DFT results

Calculations on Ni in place of Ti at the (113) twin boundary in C54-phase TiSi2 (1.4 solute atoms per nm², axes named a < b < c) with RPBE (remark: not checked against measurements) yield an energy of segregation from the same kind of site in bulk TiSi2 to the most stable site (negative if bound) of -1.66 eV.